Task: estimate the r2SCAN result for HfNb2C2 (Immm).
Answer: mean density of states in a window of roughly ±0.2 eV centred on E$_{F}$ 0.286 states/eV per atom, direction-averaged Drude plasma frequency 4.144 eV and orientationally averaged ρλ figure of merit 17.47 10⁻¹⁶ Ω m²